formula; case; method; remark; thermochemical threshold at 0 K [eV]
gas-phase dissociative ionization e⁻ + MeN=CH2 → H2CN⁺ (rearranged) + CH3 + 2 e⁻; parent molecule: N-methylmethanimine; CCSD(T)//ωB97X-D3(BJ); -; 10.41
gas-phase dissociative electron attachment e⁻ + GeH(NMe2) → GeH + NMe2⁻; -; B2GP-PLYP-D3(BJ)//ωB97X-D3(BJ); not checked against measurements; 2.94
the gas-phase dissociative electron attachment e⁻ + GePhCl3 → GePhCl2 + Cl⁻; -; B2GP-PLYP-D3(BJ)//ωB97X-D3(BJ); not checked against measurements; 0.45
gas-phase dissociative ionization e⁻ + Ru(CO)3(tBu-dad) → Ru(CO)2(tBu-dad) + CO⁺ + 2 e⁻; tBu-dad: 1,4-di-tert-butyl-1,4-diazabutadiene; PBE0-D3(BJ)//ωB97X-D3(BJ); "not checked against measurements; a ground state's spin is unsure"; 15.54
appearance of Br⁺ from gaseous LaBr₃ under electron impact (co-products: LaBr₂ + 2 e⁻); -; PBE0-D3(BJ)//ωB97X-D3(BJ); not checked against measurements; 16.38
the gas-phase dissociative electron attachment e⁻ + PMe2Ph → PMe2 + Ph⁻; -; r2SCAN-D4//ωB97X-D3(BJ); not checked against measurements; 2.42
gas-phase CO⁺ formation via e⁻ + Ni(CO)₂(PF₃) → Ni(CO)(PF₃) + CO⁺ + 2e⁻; -; ωB97M-V//ωB97X-D3(BJ); not checked against measurements; 15.63
H-loss channel forming BH(NH₂)⁻ in DEA to gaseous BH₂(NH₂); -; B2GP-PLYP-D3(BJ)//ωB97X-D3(BJ); not checked against measurements; 4.71
gas-phase dissociative electron attachment e⁻ + YCl2(OMe) → YCl2⁻ + OCH3; -; B2GP-PLYP-D3(BJ)//ωB97X-D3(BJ); not checked against measurements; 3.52
gas-phase dissociative ionization e⁻ + BiMe → Bi⁺ + CH3 + 2 e⁻; -; CCSD(T)//ωB97X-D3(BJ); "not checked against measurements; an atom's spin-orbit lowering may be too small"; 8.96
the gas-phase dissociative ionization e⁻ + SnCl3(NEtMe) → SnCl3 + NEtMe⁺ (rearranged) + 2 e⁻; -; B2GP-PLYP-D3(BJ)//ωB97X-D3(BJ); not checked against measurements; 7.72
gas-phase dissociative electron attachment e⁻ + Hf(MeCp)2 → Hf(MeCp)⁻ + MeCp; -; ωB97M-V//ωB97X-D3(BJ); "not checked against measurements; a ground state's spin is unsure"; 4.24
the gas-phase dissociative ionization e⁻ + AuMe3(PMe3) → AuMe3 + PMe3⁺ + 2 e⁻; -; r2SCAN-D4//ωB97X-D3(BJ); not checked against measurements; 9.39
electron-impact ion-pair formation of Mn⁺ and H⁻ from gas-phase MnH; -; B2GP-PLYP-D3(BJ)//ωB97X-D3(BJ); "not checked against measurements; a ground state's spin is unsure"; 8.30
the gas-phase dissociative electron attachment e⁻ + Ti(OtBu)3 → Ti(OtBu)2 + OtBu⁻; -; B2GP-PLYP-D3(BJ)//ωB97X-D3(BJ); not checked against measurements; 3.01
gas-phase dissociative ionization e⁻ + Nb(vinyl)Cl4 → NbCl4 + C2H3⁺ + 2 e⁻; -; PBE0-D3(BJ)//ωB97X-D3(BJ); not checked against measurements; 10.67
appearance of H⁺ from gaseous (SiH₃)₂O under electron impact (co-products: SiH₂(OSiH₃) + 2 e⁻); -; PBE0-D3(BJ)//ωB97X-D3(BJ); not checked against measurements; 17.37
F-loss channel forming Si(NCO)⁻ in DEA to gaseous SiF(NCO); -; CCSD(T)//ωB97X-D3(BJ); not checked against measurements; 5.06
the gas-phase dissociative electron attachment e⁻ + GaH2Ph → GaH2 + Ph⁻; -; B2GP-PLYP-D3(BJ)//ωB97X-D3(BJ); not checked against measurements; 2.75
gas-phase ion-pair formation e⁻ + TiCl(OMe)2 → TiCl(OMe)⁺ + OCH3⁻ + e⁻; -; ωB97M-V//ωB97X-D3(BJ); not checked against measurements; 10.18
the gas-phase ion-pair formation e⁻ + CH3CF3 → CF3⁻ + CH3⁺ + e⁻; parent molecule: 1,1,1-trifluoroethane; PBE0-D3(BJ)//ωB97X-D3(BJ); not checked against measurements; 12.71
gas-phase ion-pair formation e⁻ + BH2(tBu) → BH2⁻ + tBu⁺ + e⁻; -; ωB97M-V//ωB97X-D3(BJ); "not checked against measurements; a ground state's spin is unsure"; 10.46
gas-phase dissociative electron attachment e⁻ + Ga(allyl)2 → Ga(allyl)⁻ (rearranged) + allyl; -; ωB97M-V//ωB97X-D3(BJ); not checked against measurements; 0.61
gas-phase dissociative electron attachment e⁻ + Te(vinyl)Cl → TeCl⁻ + C2H3; -; B2GP-PLYP-D3(BJ)//ωB97X-D3(BJ); not checked against measurements; 0.35